Calculated properties

Task: estimate the MS2 result for Cu2TiF6 in P-31m.
Answer: formation enthalpy -2.2 eV per atom

Q: What does GGA-PBEsol give for ordered Mg0.75Hg0.25Te in P-43m (under 2 GPa pressure)?
A: The mean atomic volume is 32 Å^3/atom.